DFT results

* C–C bond cleavage in C2* to give 2 C* on Ir(100): r2SCAN+rVV10//rev-vdW-DF2 (remark: the same calculation in rev-vdW-DF2 missed its lab check) barrier height from the adsorbed reactant to the transition state 1.13 eV
* reaction COH* → CO* + H* on Al-terminated D023-ZrAl₃(110): rev-vdW-DF2 breaking O-H bond distance at the TS 1.38 Å, transition-state imaginary-mode wavenumber with immobile slab atoms, sign dropped 1074 1/cm, Bader charge on the adsorbate in the transition state (net) -2.21 e, ZPE difference between transition state and initial state -0.18 eV
* Mg_Hf in the Ru(0001)/a-HfO₂/Ru(0001) stack, 2.9 Å from the outermost atomic plane of the electrode at interface 1, coordinated by 5 O and 3 Ru, 10.5×10¹³ cm⁻²: DFT (PBEsol) (remark: one site in one model; includes a wider rearrangement of the stack; another form of the defect shifts it differently; only its sign was checked against measurements) shift in electron barrier height (positive if the EWF increases) 0.47 eV
* the gas-phase ligand exchange Mo(CH2CHCH2)Cp(CO)2 + SiH(CH3)3 → MoHCp(CO)2 + Si(CH2CHCH2)(CH3)3: ωB97M-V//ωB97X-D3(BJ) (remark: not checked against measurements) enthalpy change from reactants to products at 298 K 134.8 kJ/mol, reaction Gibbs free energy (T = 100 °C, p = 1 bar) 118.7 kJ/mol, reaction Gibbs free energy (T = 200 °C, p = 1 bar) 114.7 kJ/mol, reaction Gibbs free energy (T = 300 °C, p = 1 bar) 110.8 kJ/mol, reaction Gibbs free energy (T = 400 °C, p = 1 bar) 106.9 kJ/mol
* ferroelectric orthorhombic HfO₂, Sr–vacancy defect pair (Sr_Hf–V_O), charge +1, spin 1/2, on the O site with 3 Hf at a mean 2.10 Å, about C1 symmetry, nucleus: Hf with 7 O at 2.09 to 2.24 Å, 3.79 Å from the atom with the most spin: DD-PBE0 on HSE06 geometries (remark: this charge is never the stable one; the electron may be partly the host's own; the isotropic part lacks core polarization) ¹⁷⁷Hf Fermi contact hyperfine interaction -10.2 MHz, ¹⁷⁷Hf dipolar HFC A_dip (A∥ = A_iso + 2A_dip) 1.12 MHz
* an SnS-type monolayer of SiTe, in a form with no polar shift, on the polar form's lattice: DFT (PBEsol) (remark: not checked against measurements; the gap closes away from the polar form, so it's sensitive to the k-mesh; the gap closes, so it's sensitive to the k-mesh) ΔE vs. the polar structure 33.79 meV per 4-atom cell
* sapphire (Al₂O₃), vacancy–vacancy defect pair (V_O–V_O), overall spin moment 0 μB when the defect charge is +2, 1 μB when it is +1: hybrid DFT (HSE06) (remark: such values missed their lab check) emission FWHM at 0 K for electron capture in charge state +2 0.67 eV, full width at half maximum of the emission band at 0 K for hole capture at charge +1 0.68 eV
* clean (110) surface of InAs, etch step *InCl + Cl2(g) → *InCl-Cl + Cl (on 1 As), where Cl is shared with In (Cl2 splitting its Cl-Cl bond; once the site has reacted with 1 Cl2), simulation cell with a 1.57 nm² cross-section parallel to the surface: rev-vdW-DF2//r2SCAN+rVV10 (remark: not checked against measurements; a barrierless path may exist; a higher saddle may lie on the way; a lower path may exist; the saddle covers only a later part of the step; the saddle covers only part of the step) activation barrier in the reverse direction 0.17 eV
* wurtzite GaN, Sc–vacancy defect pair (Sc_Ga–V_Ga), charge 0, spin 3/2, about Cs symmetry, nucleus: Ga with 4 N at 1.92 to 1.95 Å, 1.92 Å from the atom with the most spin, mean of 2 alike: hybrid DFT (HSE06) (remark: the isotropic part lacks core polarization) ⁶⁹Ga isotropic hyperfine coupling -33.8 MHz, Ga-69 dipolar hyperfine constant A_dip (A∥ = A_iso + 2A_dip) -0.29 MHz
* wurtzite AlN [P6₃mc, No. 186], O–Si defect pair (O_N–Si_Al), charge +1, spin 1/2, about Cs symmetry, nucleus: Al with 4 N at 1.87 to 1.92 Å, 3.02 Å from the atom with the most spin, mean of 2 alike: r2SCAN on HSE06 geometries (remark: this charge is never the stable one; the isotropic part lacks core polarization) ²⁷Al isotropic hyperfine coupling constant 31.8 MHz, ²⁷Al dipolar hyperfine coupling b (A_∥ = a_iso + 2b) 1.77 MHz
* amorphous gallium-zinc oxide (1:2 Ga:Zn), Zn atom (bonded to 4 O at 1.96 to 2.04 Å), undefected host, quenched structure no. 5: DFT (r2SCAN) (remark: such values missed their lab check; a learned potential made the glass) electric quadrupole interaction constant C_Q(⁶⁷Zn) 23.5 MHz, quadrupole asymmetry parameter η 0.23
* HfO₂:(Al,Mo) in the polar Pca2₁ phase, on 6.25% and 3.12% of cation sites respectively, no applied stress, one quasirandom Hf₂₉Al₂MoO₆₄ supercell, single-domain homogeneous reversal, Pbcm-mediated, O crossing from one side of the cation planes to the other: r2SCAN+rVV10 mean anion shift relative to the cation sublattice 0.771 Å, effective charge per anion over the polarisation reversal path -2.04 e
* amorphous indium-gallium oxide (1:1 In:Ga), H atom (neighbours In at 1.76 Å (which has 5 O); nearest O at 2.65 and 2.67 Å) at interstitial H (charge -1; as H on metal; nearest metals In at 1.8 Å, Ga at 2.9 Å, Ga at 3.0 Å, Ga at 3.2 Å and Ga at 3.3 Å): DFT (r2SCAN) (remark: such values missed their lab check, which had only other elements; a learned potential made the glass; usually not the lowest form at this charge) quadrupolar coupling C_Q(²H) 0.055 MHz, quadrupole asymmetry parameter η 0.10
* A-type La₂O₃, Ti substituting for La (Ti_La), charge 0, spin 1/2, about Cs symmetry, nucleus: Ti with 4 O at 1.91 to 2.03 Å, part of the defect and with the most spin: DD-PBE0 on HSE06 geometries (remark: transition-metal guests' couplings missed their lab check; the orbital term is left out, and may be large) ⁴⁷Ti anisotropic hyperfine coupling b (A∥ = a + 2b) 17.2 MHz
* beta-Ga₂O₃, Mo substituting for Ga (Mo_Ga), charge +1, spin 1, on the Ga site with 6 O at a mean 2.00 Å, about C1 symmetry, nucleus: Ga with 4 O at 1.82 to 1.87 Å, 3.4 Å from the atom with the most spin: DD-PBE0 on HSE06 geometries (remark: the sign means little, as η is near 1) e²qQ/h for ⁶⁹Ga -22.8 MHz
* diffusion of the pair of substitutional Mn and a vacancy on Al sites along the (211) twin boundary in θ-CuAl2: DFT (PBEsol) (remark: not checked against measurements; may depend on the cell's width; a lower path may exist) migration barrier E_m, [011̄] direction 0.85 eV, E_a for in-plane migration perpendicular to [011̄] 0.85 eV, lowest-direction migration energy relative to bulk 0.08 eV, migration barrier in the easiest direction minus the bulk's, plus the segregation energy -0.60 eV
* the aqueous cleavage of the Zr-N bond of ZrF3-NH2 (a cluster model of the oxidised surface of a nitride of Zr) by OH⁻, 3 further explicit waters, etchant at 1 mol/L, hydrolysis: B3LYP-D4/C-PCM (remark: this method missed its lab check; the metal has fewer neighbors than in many solids, so may react far more easily than its film; the metal may hold too few waters; ωB97M-V's barriers on metals are below measured ones) ΔG at 25 °C from the lower to the upper of the two points defining the ωB97M-V barrier 50.7 kJ/mol
* 4H-SiC [P6₃mc, No. 186], Sc–H defect pair (Sc_Si–Hᵢ), Si k-site, spin moment 1 μB at q = -1, 0 μB at q = -2, not the ground-state structure at q = -1 but a metastable one: r2SCAN + one-dimensional multiphonon theory with HSE06 coupling (remark: one charge is never the lowest (negative U); from an extrapolated curve; other routes probably dominate; such values missed their lab check badly, and real capture can be far faster) hole-capture cross section of the -2 charge state at room temperature, direct multiphonon process 8e-17 cm²
* Ge-substituted cubic SrTiO₃ (Pm-3m) ([Ge] = 2.1×10²¹ cm⁻³, 12.5% of Ti sites), periodic charge-neutral doping, pristine r2SCAN lattice constants, SOC not included: HSE06 on r2SCAN geometries (remark: not checked against measurements) doping-induced valence band edge shift (aligned at the host cores) 0.020 eV, spectral weight P_Km(k) of the valence band edge state 100 %, atom-projected weight of Ge at the valence band edge E_V 0.0 %, dopant-induced CB edge shift (host-core reference) 0.066 eV, spectral weight retained by the conduction band edge 68 %, projection of the CBM state onto Ge 0.0 %
* surface decomposition of AlH₂(CH₃)* to AlH(CH₃)* + H* on the Al termination of NiAl(100): rev-vdW-DF2 (remark: this method puts whole depositions too far uphill) surface reaction energy ΔE, each adsorbate in its own cell -0.14 eV
* polar orthorhombic (Pca21) Hf0.75Zr0.25O2 with Mg on 6.25% of the cation sites and compensating vacancies on 3.12% of the O sites, stress-free, one quasi-random Hf23Zr7Mg2O62 cell: DFT (PBEsol) mean static dielectric constant at fixed strain 22.8, static dielectric constant along the long a axis at fixed strain 20.0, clamped static relative permittivity along b 24.0, static dielectric constant along the polar c axis at fixed strain 24.5
* activated complex of the gas-phase ligand exchange Si(OCH₃)₄ + SiH₃N(CH₃)₂ → Si(N(CH₃)₂)(OCH₃)₃ + SiH₃OCH₃, singlet pathway, elementary step 2 of 2: ωB97X-D3(BJ) d(Si–O) for the bond broken by the reaction 1.90 Å, MBO of the Si–O bond that breaks in the reaction 0.63, d(Si–N) for the bond broken by the reaction 1.93 Å, MBO of the Si–N bond that breaks in the reaction 0.69, separation of the silicon and nitrogen atoms between which the reaction forms a bond 1.86 Å, Mayer bond index of the Si-N bond that the reaction creates 0.77
* 6-atom zinc nucleus on the graphene surface, most stable structure located, not reacted with the substrate: rev-vdW-DF2 (remark: the same calculation in r2SCAN+rVV10 missed its lab check; a larger cell may hold a lower, longer shape) binding energy per atom relative to isolated adatoms (positive = bound) 0.14 eV, detachment energy of one atom to an isolated adatom 0.15 eV, E/atom above the bulk metal 0.84 eV, cluster binding energy per atom with respect to atoms in vacuum (> 0 if bound) 0.27 eV, splitting energy into 4-atom + 2-atom adsorbed clusters 0.26 eV, splitting energy into 3-atom + 3-atom adsorbed clusters 0.48 eV
* amorphous oxide with a metal composition of In:Ga:Zn = 1:4:1, O atom (bonded to 1 In and 2 Ga; 3.00 Å from the defect) at an O vacancy (charge 0; the missing O was bonded to 3 Ga; nearest metals Ga at 1.5 Å, Ga at 1.7 Å, Ga at 2.5 Å, Ga at 3.3 Å and Ga at 3.5 Å): HSE06 on r2SCAN geometries (remark: such values missed their lab check; a learned potential made the glass) nuclear quadrupole coupling constant C_Q of ¹⁷O 5.46 MHz
* amorphous gallium-zinc oxide (1:5 Ga:Zn), O atom (bonded to 1 Ga and 2 Zn; 3.64 Å from the defect) at interstitial H (charge +1; as a hydroxyl; nearest metals Zn at 2.3 Å, Zn at 2.4 Å, Zn at 2.4 Å, Ga at 2.6 Å and Zn at 3.1 Å): DFT (r2SCAN) (remark: not checked against measurements; a learned potential made the glass; includes a lasting rearrangement of the glass; without the cell's charged background, about 0.2 eV higher per unit of positive charge; with the core hole its sign may differ) initial-state oxygen 1s core-electron binding energy minus its mean value in the film without defects -0.32 eV, O 1s binding energy shift in the initial-state approximation, relative to the same atom without the defect 0.11 eV
* Co(0001) surface, no adsorbates or surface termination groups, reaction WCl4* → WCl3* + Cl* (further dissociation; following WCl5 → WCl4* + Cl*; the grafted W is bonded to four Co of the surface), cell cross-section 0.84 nm² parallel to the surface: transition-state theory on r2SCAN+rVV10 (remark: not checked against measurements) base-10 logarithm of the barrier-crossing rate constant in s⁻¹ at 100 °C 8.9, base-10 logarithm of the barrier-crossing rate constant in s⁻¹ at 200 °C 9.7, base-10 logarithm of the barrier-crossing rate constant in s⁻¹ at 300 °C 10.3, base-10 logarithm of the barrier-crossing rate constant in s⁻¹ at 400 °C 10.7
* ZB GaAs, Pt interstitial (Ptᵢ), lowest-energy configuration for each charge state: DD-r2SCAN (0/+) donor level above the valence band 0.24 eV, dε(+1/0)/dP, referenced to the VBM -23 meV/GPa, linear pressure coefficient of E_CBM − ε(+1/0) 136 meV/GPa
* reaction Al(C2H5)(Cp)* → Al(C2H5)* + (Cp)* on Al-terminated Ni2Al3(10-11): rev-vdW-DF2 (remark: this method missed its lab check; an adsorbate's ring lies on the surface, and has nearly left its metal; the saddle has no imaginary mode on a rigid slab) barrier height from the adsorbed reactant to the transition state 0.01 eV
* m-ZrO₂, Al–C defect pair (Al_Zr–C_O), charge +2, spin 1/2, on the O site with 3 Zr at a mean 2.09 Å, about C1 symmetry, nucleus: O with 1 Al at 1.88 Å and 3 Zr at 2.19 to 2.30 Å, 2.72 Å from the atom with the most spin: PBEsol on HSE06 geometries a_iso(¹⁷O) -6.91 MHz, axial component of the ¹⁷O hyperfine tensor, (A∥ − A_iso)/2 -2.24 MHz, integrated spin magnetization in the atom's Voronoi volume 0.015 electrons
* the gas-phase ligand exchange TaH(CH3)2Cl2 + BH3 → TaH2(CH3)Cl2 + BH2CH3: ωB97M-V//ωB97X-D3(BJ) Eckart tunnelling factor κ at 100 °C for the highest TS 1, Eckart tunnelling factor κ at 200 °C for the highest TS 1, Eckart tunnelling factor κ at 300 °C for the highest TS 1, Eckart tunnelling factor κ at 400 °C for the highest TS 1
* individual Ir atom on free-standing graphene with a pore-6 defect (six atoms of one ring removed) and 6 O substitutionals on the rim sites: rev-vdW-DF2 on r2SCAN+rVV10 geometries (remark: not checked against measurements; a trap on the path costs more to leave; assumes that the spin changes freely) through-plane migration barrier across the sheet from the landing site 1.82 eV
* individual nickel atom adsorbed on the (111) surface of silver under an equibiaxial compressive strain of 3%: r2SCAN+rVV10 (remark: not checked against measurements) hopping diffusion barrier E_hop along the lowest-barrier direction 0.054 eV